First-principles data

MoS₂ (molybdenum disulphide), ultrathin sheet; DFT-HSE06; computed VBM–CBM gap 2.39 eV
HfGeO₄ (hafnium germanate) (P4̄m2, tetragonal); DFT-PBEsol (remark: doubtful); hole eff. mass (directional harmonic avg.) 1.532 mₑ